Relaxed structures from a DFT study of interstitial Be at the As core of the 90° Shockley partial in BAs (F-43m)

They can include metastable forms and reference structures, such as a clean host or a free molecule. Learned potentials proposed many of the starting structures, and made any amorphous part.

The defect in the dipole's cell (As288B288Be, charge -2), relaxed in r2SCAN:
577
Lattice="16.5858 -16.6472 0.0114 18.557 16.6472 -0.0169 0 0 13.5337" pbc="T T T"
As 17.349 -14.207 0.033
B 19.255 -13.496 0.031
As 13.3 -11.448 0.018
As 19.162 -11.425 0.021
B 15.25 -10.739 0.023
B 21.075 -10.704 0.015
As 9.284 -8.695 0.016
As 15.208 -8.658 0.018
As 21.04 -8.653 0.011
B 17.164 -7.966 0.017
As 17.177 -5.89 0.017
As 22.973 -5.929 0.002
B 24.911 -5.287 0.013
B 7.26 -5.176 0.012
B 13.262 -5.179 0.013
B 19.137 -5.202 0.014
As 24.936 -3.259 0.009
As 30.647 -3.2 -0.001
As 7.195 -3.082 0.007
As 13.338 -3.09 0.015
As 19.215 -3.129 0.016
B 26.854 -2.595 0.012
B 3.226 -2.432 0.031
B 15.35 -2.415 0.017
B 21.18 -2.448 0.007
As 15.565 -0.339 0.033
B 17.549 0.351 0.021
As 17.785 2.424 0.017
As 30.029 2.363 0.004
As 6.499 2.489 0.011
As 12.062 2.558 0.027
B 19.776 3.114 0.015
B 31.965 3.124 0.014
B 13.996 3.186 0.012
As 14.074 5.237 0.006
As 19.886 5.19 0.011
B 27.846 5.823 -0.003
B 16.018 5.911 0.008
B 21.872 5.868 0.01
As 16.051 7.972 0.005
As 21.906 7.955 0.008
B 23.877 8.645 0.005
B 12.192 8.652 -0.002
B 17.995 8.664 0.006
As 12.183 10.691 -0.001
As 17.979 10.735 0.005
As 23.863 10.744 0.003
B 14.106 11.394 -0.005
B 19.919 11.431 0.006
As 19.848 13.507 0.009
B 15.956 14.185 -0.002
As 3.016 -0.339 0.079
B 1.029 0.353 0.052
B 6.752 0.393 0.083
B 11.6 0.574 0.302
B 9.951 0.568 0.997
As 9.329 2.545 1.53
As 10.304 -3.01 1.594
B 7.368 5.975 1.645
As 14.432 -14.219 1.721
B 16.353 -13.502 1.722
As 16.249 -11.43 1.714
As 22.048 -11.394 1.697
B 12.273 -10.791 1.71
B 18.181 -10.731 1.712
As 12.241 -8.678 1.702
As 18.14 -8.66 1.708
As 23.935 -8.641 1.679
B 8.293 -7.975 1.707
B 14.216 -7.972 1.711
B 20.079 -7.963 1.704
B 25.878 -7.989 1.694
As 25.875 -5.958 1.698
As 14.229 -5.877 1.711
As 20.09 -5.899 1.705
As 8.293 -5.847 1.698
B 27.808 -5.284 1.702
B 16.21 -5.195 1.711
B 22.036 -5.223 1.698
B 10.281 -5.13 1.652
As 22.095 -3.159 1.703
As 27.806 -3.245 1.704
As 4.252 -3.107 1.724
As 16.289 -3.114 1.716
B 29.717 -2.551 1.706
B 24.047 -2.516 1.703
B 6.207 -2.368 1.735
B 12.383 -2.355 1.687
B 18.277 -2.427 1.712
As 29.689 -0.502 1.708
As 18.462 -0.352 1.721
As 24.111 -0.433 1.704
Be 27.779 0.192 1.705
B 20.458 0.335 1.711
B 26.015 0.268 1.704
B 33.269 0.341 1.712
B 14.684 0.368 1.732
As 26.723 2.338 1.702
As 14.893 2.445 1.706
As 20.732 2.404 1.706
As 3.654 2.454 1.716
B 28.95 2.966 1.701
B 16.855 3.13 1.707
B 22.775 3.065 1.703
B 5.527 3.197 1.694
B 11.178 3.312 1.687
As 28.842 5.104 1.696
As 16.961 5.203 1.7
As 22.855 5.156 1.7
As 11.205 5.317 1.691
B 24.86 5.818 1.698
B 13.142 5.946 1.694
B 18.925 5.893 1.701
As 24.88 7.941 1.694
As 13.158 7.984 1.693
As 18.965 7.969 1.699
B 15.09 8.668 1.696
B 20.926 8.66 1.698
As 15.074 10.723 1.695
As 20.913 10.744 1.699
B 16.998 11.426 1.696
B 22.869 11.451 1.698
As 16.929 13.494 1.697
B 18.843 14.2 1.7
As 18.647 16.293 1.71
As 12.723 -0.282 1.772
B 3.986 0.374 1.781
As 6.048 -0.267 1.876
As 9.846 -0.237 3.031
B 9.405 -2.301 3.294
B 8.354 3.282 3.252
As 8.335 5.304 3.314
As 17.348 -14.206 3.416
B 19.255 -13.491 3.415
As 13.301 -11.451 3.404
As 19.161 -11.425 3.404
B 15.25 -10.741 3.404
B 21.078 -10.717 3.396
As 9.283 -8.695 3.396
As 15.209 -8.661 3.401
As 21.042 -8.66 3.393
B 11.253 -7.961 3.389
B 17.165 -7.968 3.399
B 22.972 -7.972 3.378
As 17.179 -5.892 3.4
As 22.973 -5.93 3.388
As 11.257 -5.841 3.372
B 24.911 -5.289 3.386
B 13.25 -5.163 3.403
B 19.138 -5.202 3.398
B 7.312 -5.118 3.4
As 24.936 -3.26 3.395
As 30.649 -3.198 3.415
As 13.305 -3.066 3.412
As 19.218 -3.13 3.401
As 7.302 -2.979 3.397
B 26.853 -2.596 3.396
B 3.207 -2.436 3.408
B 15.331 -2.408 3.411
B 21.182 -2.448 3.401
As 21.361 -0.374 3.422
As 32.394 -0.368 3.43
As 2.988 -0.342 3.427
As 15.535 -0.332 3.449
B 30.446 0.296 3.427
B 1.014 0.353 3.413
B 11.786 0.398 3.446
B 17.534 0.353 3.424
As 23.712 2.345 3.426
As 17.785 2.426 3.4
As 30.028 2.363 3.401
As 12.025 2.486 3.374
As 6.477 2.558 3.4
B 25.812 2.986 3.448
B 13.972 3.149 3.393
B 19.778 3.116 3.395
B 31.965 3.122 3.39
As 25.845 5.111 3.409
As 14.062 5.216 3.386
As 19.889 5.194 3.391
B 27.846 5.823 3.392
B 16.01 5.899 3.391
B 21.877 5.874 3.389
B 10.254 5.977 3.375
As 10.254 8.002 3.381
As 16.046 7.965 3.388
As 21.914 7.966 3.387
B 12.194 8.658 3.383
B 17.99 8.659 3.39
B 23.892 8.664 3.385
As 12.185 10.695 3.385
As 17.974 10.731 3.389
As 23.89 10.777 3.384
B 14.107 11.396 3.395
B 19.913 11.427 3.389
As 19.837 13.503 3.391
B 15.958 14.186 3.397
As 26.661 -0.574 3.51
B 23.343 0.282 3.456
B 6.935 0.563 3.701
B 8.577 0.56 4.408
As 9.194 2.526 4.93
As 10.291 -3.01 5.044
B 7.375 5.959 5.031
As 14.422 -14.223 5.112
B 16.347 -13.506 5.108
As 16.245 -11.433 5.1
As 22.044 -11.387 5.095
B 12.29 -10.755 5.092
B 18.179 -10.734 5.097
As 12.256 -8.661 5.082
As 18.137 -8.663 5.092
As 23.937 -8.648 5.064
B 8.291 -7.979 5.089
B 14.223 -7.963 5.09
B 20.076 -7.969 5.087
B 25.874 -7.98 5.079
As 25.868 -5.951 5.084
As 8.292 -5.854 5.087
As 14.236 -5.876 5.088
As 20.085 -5.907 5.088
B 27.804 -5.291 5.086
B 16.214 -5.195 5.091
B 22.027 -5.233 5.083
B 10.275 -5.132 5.069
As 27.79 -3.26 5.086
As 22.085 -3.179 5.091
As 4.232 -3.126 5.091
As 16.296 -3.118 5.093
B 24.026 -2.558 5.096
B 29.661 -2.497 5.092
B 6.165 -2.372 5.087
B 18.28 -2.427 5.092
B 12.334 -2.349 5.125
As 24.262 -0.536 5.148
As 18.467 -0.351 5.1
As 29.505 -0.408 5.1
B 20.436 0.342 5.097
B 27.554 0.308 5.103
B 33.294 0.343 5.119
B 3.861 0.369 5.131
As 26.999 2.337 5.096
As 14.878 2.444 5.095
As 20.715 2.412 5.09
As 3.649 2.459 5.097
B 16.85 3.125 5.089
B 22.738 3.088 5.091
B 28.975 3.078 5.09
B 5.53 3.215 5.096
B 11.13 3.184 5.061
As 11.178 5.244 5.062
As 16.959 5.201 5.084
As 22.844 5.17 5.084
As 28.889 5.161 5.081
B 24.846 5.843 5.083
B 13.121 5.913 5.076
B 18.925 5.889 5.083
As 13.146 7.965 5.075
As 18.964 7.965 5.081
As 24.873 7.952 5.078
B 15.085 8.652 5.08
B 20.924 8.654 5.08
As 15.073 10.709 5.082
As 20.909 10.736 5.079
B 16.997 11.421 5.083
B 22.861 11.438 5.076
As 16.933 13.492 5.088
B 18.85 14.2 5.089
As 18.676 16.295 5.107
As 5.81 -0.288 5.178
As 12.489 -0.258 5.247
B 14.564 0.374 5.153
As 8.682 -0.267 6.409
B 9.138 -2.331 6.669
As 26.662 -0.581 6.683
B 8.352 3.261 6.664
As 8.326 5.289 6.718
As 17.349 -14.207 6.803
B 19.255 -13.496 6.799
As 13.294 -11.452 6.789
As 19.162 -11.425 6.789
B 15.245 -10.742 6.791
B 21.074 -10.704 6.782
As 9.283 -8.694 6.783
As 15.206 -8.66 6.785
As 21.04 -8.654 6.779
B 11.257 -7.972 6.771
B 17.162 -7.967 6.785
B 22.971 -7.971 6.761
As 11.27 -5.862 6.754
As 17.176 -5.891 6.785
As 22.973 -5.93 6.771
B 24.913 -5.294 6.784
B 7.26 -5.176 6.778
B 13.261 -5.178 6.779
B 19.136 -5.202 6.782
As 24.934 -3.268 6.785
As 30.633 -3.19 6.781
As 7.196 -3.083 6.773
As 13.337 -3.09 6.781
As 19.212 -3.129 6.786
B 26.849 -2.592 6.77
B 3.227 -2.432 6.8
B 15.348 -2.415 6.783
B 21.175 -2.444 6.78
As 21.34 -0.368 6.782
As 32.34 -0.371 6.792
As 3.019 -0.339 6.85
As 15.56 -0.339 6.797
B 23.308 0.285 6.769
B 30.367 0.283 6.814
B 1.033 0.353 6.827
B 6.753 0.393 6.849
B 17.541 0.351 6.786
As 23.709 2.347 6.759
As 17.783 2.424 6.783
As 30.003 2.358 6.792
As 6.5 2.489 6.778
As 12.062 2.558 6.793
B 25.817 2.991 6.754
B 19.773 3.116 6.782
B 31.946 3.118 6.786
B 13.996 3.185 6.778
As 25.845 5.111 6.758
As 14.074 5.237 6.773
As 19.885 5.191 6.777
B 27.843 5.827 6.768
B 16.018 5.911 6.774
B 21.871 5.87 6.778
B 10.252 5.956 6.75
As 10.253 7.988 6.755
As 16.051 7.972 6.773
As 21.906 7.956 6.774
B 23.877 8.646 6.772
B 12.191 8.652 6.765
B 17.995 8.664 6.773
As 12.181 10.692 6.767
As 17.979 10.734 6.774
As 23.863 10.744 6.77
B 14.1 11.4 6.764
B 19.919 11.431 6.774
As 19.849 13.506 6.779
B 15.944 14.188 6.772
B 11.601 0.574 7.068
B 9.951 0.568 7.764
As 9.33 2.545 8.296
As 23.934 -8.645 8.446
B 10.281 -5.129 8.419
As 10.304 -3.01 8.361
B 7.368 5.972 8.412
As 14.424 -14.221 8.487
B 16.348 -13.504 8.489
As 16.246 -11.432 8.481
As 22.048 -11.395 8.464
B 12.262 -10.791 8.477
B 18.18 -10.731 8.479
As 12.239 -8.68 8.469
As 18.14 -8.66 8.475
B 8.293 -7.973 8.474
B 14.213 -7.973 8.477
B 20.079 -7.962 8.471
B 25.877 -7.997 8.461
As 25.874 -5.97 8.465
As 14.227 -5.878 8.478
As 20.091 -5.898 8.472
As 8.293 -5.847 8.465
B 27.797 -5.287 8.469
B 16.208 -5.195 8.478
B 22.037 -5.219 8.465
As 27.797 -3.251 8.47
As 22.101 -3.152 8.47
As 4.254 -3.108 8.491
As 16.286 -3.115 8.483
B 24.051 -2.495 8.47
B 29.695 -2.512 8.474
B 6.208 -2.369 8.501
B 12.383 -2.355 8.454
B 18.271 -2.427 8.479
As 29.401 -0.476 8.477
As 18.445 -0.35 8.488
As 24.168 -0.404 8.472
As 12.723 -0.282 8.539
B 20.427 0.338 8.479
B 26.183 0.267 8.47
B 33.255 0.34 8.478
B 3.991 0.374 8.548
B 14.683 0.368 8.499
As 26.743 2.287 8.468
As 14.893 2.445 8.473
As 20.724 2.407 8.472
As 3.655 2.453 8.482
B 28.883 2.96 8.468
B 16.854 3.13 8.474
B 22.766 3.073 8.47
B 5.528 3.197 8.461
B 11.179 3.312 8.454
As 28.835 5.099 8.463
As 16.96 5.203 8.467
As 22.852 5.16 8.467
As 11.205 5.316 8.458
B 24.859 5.822 8.465
B 13.141 5.946 8.461
B 18.924 5.893 8.468
As 24.879 7.943 8.461
As 13.158 7.984 8.46
As 18.965 7.968 8.465
B 15.089 8.669 8.462
B 20.926 8.66 8.465
As 15.07 10.725 8.462
As 20.914 10.743 8.466
B 16.996 11.426 8.463
B 22.869 11.451 8.464
As 16.923 13.493 8.464
B 18.839 14.199 8.466
As 18.638 16.291 8.476
As 6.051 -0.267 8.643
As 9.846 -0.237 9.799
B 8.355 3.281 10.02
B 22.972 -7.973 10.144
As 11.257 -5.841 10.139
B 24.913 -5.296 10.149
B 9.406 -2.301 10.062
B 30.371 0.283 10.137
As 30.004 2.357 10.147
As 12.025 2.486 10.142
As 8.335 5.304 10.082
B 10.254 5.976 10.142
As 10.254 7.999 10.149
As 12.182 10.696 10.15
As 17.349 -14.206 10.18
B 19.255 -13.491 10.18
As 13.295 -11.454 10.168
As 19.161 -11.425 10.17
B 15.246 -10.744 10.17
B 21.078 -10.717 10.162
As 9.282 -8.694 10.163
As 15.207 -8.663 10.167
As 21.042 -8.661 10.16
B 11.251 -7.961 10.155
B 17.163 -7.969 10.166
As 17.178 -5.893 10.166
As 22.973 -5.931 10.153
B 13.249 -5.163 10.17
B 19.137 -5.202 10.164
B 7.312 -5.118 10.167
As 24.934 -3.268 10.153
As 30.635 -3.189 10.166
As 13.304 -3.066 10.18
As 19.216 -3.129 10.165
As 7.303 -2.979 10.164
B 26.849 -2.593 10.171
B 3.208 -2.436 10.173
B 15.33 -2.408 10.179
B 21.177 -2.444 10.162
As 21.344 -0.368 10.168
As 32.345 -0.37 10.167
As 2.991 -0.342 10.189
As 15.531 -0.332 10.218
B 23.31 0.285 10.176
B 1.019 0.353 10.171
B 11.787 0.398 10.214
B 17.527 0.353 10.193
As 23.71 2.346 10.181
As 17.783 2.426 10.168
As 6.478 2.558 10.167
B 25.817 2.99 10.182
B 13.973 3.148 10.161
B 19.774 3.118 10.162
B 31.946 3.117 10.152
As 25.845 5.11 10.171
As 14.062 5.216 10.153
As 19.888 5.195 10.158
B 27.843 5.827 10.155
B 16.01 5.898 10.158
B 21.876 5.876 10.156
As 16.045 7.964 10.154
As 21.914 7.967 10.154
B 12.193 8.658 10.15
B 17.99 8.658 10.156
B 23.892 8.665 10.151
As 17.974 10.73 10.154
As 23.89 10.777 10.151
B 14.102 11.403 10.159
B 19.913 11.427 10.155
As 19.838 13.502 10.155
B 15.947 14.189 10.157
As 26.671 -0.581 10.254
B 6.936 0.563 10.468
B 8.577 0.56 11.176
As 9.194 2.526 11.698
As 12.256 -8.661 11.848
As 23.938 -8.648 11.831
B 25.874 -7.98 11.846
B 22.027 -5.233 11.846
B 10.275 -5.132 11.836
As 22.085 -3.179 11.849
As 10.291 -3.01 11.812
B 24.026 -2.556 11.844
As 24.265 -0.535 11.795
As 29.506 -0.407 11.849
B 27.554 0.308 11.839
B 33.295 0.344 11.845
As 26.999 2.336 11.841
B 22.738 3.088 11.848
B 28.976 3.077 11.846
B 11.13 3.184 11.829
As 11.178 5.244 11.83
As 22.844 5.17 11.849
As 28.889 5.161 11.843
B 24.846 5.843 11.844
B 13.121 5.913 11.843
B 7.375 5.959 11.798
As 13.146 7.965 11.841
As 18.964 7.965 11.848
As 24.873 7.952 11.845
B 15.085 8.652 11.845
B 20.924 8.654 11.848
As 15.073 10.709 11.842
As 20.909 10.736 11.846
B 16.998 11.421 11.846
B 22.861 11.438 11.843
As 16.934 13.492 11.844
B 18.851 14.2 11.849
As 14.423 -14.223 11.865
B 16.347 -13.506 11.87
As 16.245 -11.433 11.864
As 22.044 -11.387 11.861
B 12.29 -10.755 11.857
B 18.179 -10.734 11.862
As 18.137 -8.663 11.858
B 8.291 -7.979 11.856
B 14.223 -7.963 11.856
B 20.076 -7.969 11.853
As 25.869 -5.95 11.85
As 8.292 -5.854 11.855
As 14.236 -5.876 11.855
As 20.085 -5.907 11.854
B 27.805 -5.291 11.854
B 16.214 -5.195 11.857
As 27.79 -3.26 11.855
As 4.232 -3.126 11.857
As 16.297 -3.118 11.86
B 29.662 -2.497 11.855
B 6.165 -2.372 11.854
B 18.28 -2.427 11.857
B 12.334 -2.349 11.893
As 18.467 -0.351 11.866
As 5.81 -0.288 11.945
B 20.436 0.342 11.854
B 3.861 0.369 11.896
B 14.565 0.374 11.922
As 14.878 2.444 11.863
As 20.716 2.412 11.854
As 3.649 2.459 11.862
B 16.85 3.126 11.858
B 5.53 3.215 11.863
As 16.959 5.201 11.852
B 18.925 5.889 11.851
As 18.677 16.295 11.854
As 12.489 -0.257 12.016
As 8.682 -0.266 13.177
B 9.138 -2.331 13.436
As 26.662 -0.573 13.432
B 8.351 3.262 13.431
B 11.258 -7.973 13.537
B 22.971 -7.969 13.527
As 11.271 -5.863 13.521
As 21.358 -0.374 13.529
As 32.392 -0.369 13.527
B 23.342 0.281 13.487
B 30.446 0.297 13.523
As 23.712 2.345 13.514
B 25.811 2.986 13.488
As 25.845 5.112 13.52
As 8.326 5.29 13.485
B 10.252 5.958 13.518
As 10.253 7.99 13.522
